Computed values

GGA-PBEsol gives a (11-20) slab of wurtzite cadmium sulfide in P6<sub>3</sub>mc, hexagonal (6.2 Å film) a surface energy of 0.42 J/m².

GGA-PBEsol predicts that a (100) slab of monoclinic Mo<sub>2</sub>W<sub>3</sub> in C2/m, monoclinic (10.6 Å film) has a surface energy of 3.75 J/m².

revPBE predicts that a (11-20) slab of rhombohedral InTl in R-3m, rhombohedral (8.7 Å film) has a surface energy of 0.24 J/m².

GGA-PBEsol gives a (10-10) slab of trigonal Pb<sub>3</sub>S<sub>2</sub>Se in P-3m1, trigonal (11.0 Å film) a surface energy of 0.45 J/m².

GGA-PBEsol predicts that a (100) slab of monoclinic Au<sub>4</sub>O<sub>3</sub>S<sub>3</sub> in C2, monoclinic (12.9 Å film) (remark: doubtful: it includes the strain energy of another functional's geometry) has a surface energy of 1.12 J/m².

r²SCAN predicts that the (11-20) surface of PbSnSe2 in R-3m (4.3 Å film) has a surface energy of 0.17 J/m².

GGA-PBE predicts that the (11-20) surface of CoCu in P-6m2 (5.0 Å film) has a surface energy of 1.91 J/m².

r2SCAN+D3(BJ)-ATM predicts that a (001) slab of stishovite (silica) (4.0 Å film) has a surface energy of 3.41 J/m². When SiO2 (amorphous) is measured, the mean surface energy is 0.259 J/m² (296 K, heat of solution).

LDA predicts that the (001) surface of HfTiN2 in Pmmn (5.3 Å film) (remark: doubtful: it includes the strain energy of another functional's geometry) has a surface energy of 2.92 J/m².

GGA-PBE gives a (100) slab of monoclinic tantalum diarsenide (TaAs<sub>2</sub>) in C2/m, monoclinic (12.3 Å film) a surface energy of 1.48 J/m².

SevenNet-l3i5 (machine-learned potential) predicts that a (100) slab of monoclinic Ca<sub>5</sub>Ba in C2/m, monoclinic (9.8 Å film) has a surface energy of 0.18 J/m².

LDA gives a (100) slab of orthorhombic zinc germanium nitride in Pna2<sub>1</sub>, orthorhombic (13.6 Å film) (remark: doubtful: it includes the strain energy of another functional's geometry) a surface energy of 2.08 J/m².

GGA-PBEsol gives a (010) slab of orthorhombic platinum monogermanide (5.5 Å film) a surface energy of 1.41 J/m².

RPBE predicts that the (001) surface of HfZrO4 in P21/m (21.4 Å film) (remark: doubtful: it includes the strain energy of another functional's geometry) has a surface energy of 0.71 J/m².

GGA-PBEsol gives the (11-20) surface of MgGeN2 in P3m1 (16.0 Å film) a surface energy of 1.10 J/m².

GGA-PBE gives a (001) slab of rocksalt hafnium nitride in Fm-3m, cubic (9.0 Å film) (remark: doubtful: it includes the strain energy of another functional's geometry) a surface energy of 1.65 J/m².

GGA-PBE gives a (010) slab of monoclinic Al<sub>3</sub>Ga<sub>2</sub>NP<sub>4</sub> in Cm, monoclinic (3.7 Å film) (remark: doubtful: it includes the strain energy of another functional's geometry) a surface energy of 0.61 J/m².

PET-OMat-S (machine-learned potential) predicts that a (110) slab of L10 NiCo (5.1 Å film) has a surface energy of 2.53 J/m².

rev-vdW-DF2 predicts that a (110) slab of gallium antimonide (GaSb) (8.8 Å film) (remark: doubtful: it includes the strain energy of another functional's geometry) has a surface energy of 0.55 J/m².

LDA gives a (001) slab of galena (lead sulfide) (14.6 Å film) a surface energy of 0.34 J/m².

GGA-PBE predicts that a (010) slab of β-sodium aluminate (10.6 Å film) has a surface energy of 1.36 J/m².

rigid-ion Morse (force field) gives a (010) slab of monoclinic SnGeO<sub>4</sub> in P2<sub>1</sub>/c, monoclinic (9.3 Å film) a surface energy of 2.09 J/m².

r²SCAN gives a (010) slab of FeB-type titanium monosilicide (9.1 Å film) a surface energy of 2.00 J/m².

GGA-PBEsol gives a (11-20) slab of trigonal lithium thiogallate (LiGaS<sub>2</sub>) in P3m1, trigonal (7.6 Å film) a surface energy of 0.30 J/m².

GGA-PBEsol predicts that a (11-20) slab of rhombohedral Cd<sub>2</sub>PI in R3m, rhombohedral (4.3 Å film) has a surface energy of 0.22 J/m².

WC predicts that the (110) surface of L10 NiZn in P4/mmm (5.8 Å film) (remark: doubtful: it includes the strain energy of another functional's geometry) has a surface energy of 1.88 J/m².

LDA predicts that the (100) surface of ZrTiSi2 in Pmn21 (5.6 Å film) (remark: doubtful: it includes the strain energy of another functional's geometry) has a surface energy of 2.17 J/m².

WC predicts that a (11-20) slab of rhombohedral SnGe<sub>4</sub>STe<sub>4</sub> in R3m, rhombohedral (8.4 Å film) has a surface energy of 0.35 J/m².

LDA predicts that a (111) slab of cubic Sn<sub>2</sub>Au in Fm-3m, cubic (3.8 Å film) has a surface energy of 0.52 J/m².

LDA predicts that a (11-20) slab of hexagonal Ni<sub>2</sub>La<sub>2</sub>I in P-6m2, hexagonal (8.1 Å film) has a surface energy of 1.14 J/m².

GGA-PBEsol gives a (111) slab of antifluorite magnesium germanide (7.3 Å film) a surface energy of 0.65 J/m².

LAK gives a (001) slab of α-cristobalite germanium dioxide in P4<sub>1</sub>2<sub>1</sub>2, tetragonal (9.0 Å film) (remark: doubtful: it includes the strain energy of another functional's geometry) a surface energy of 1.75 J/m².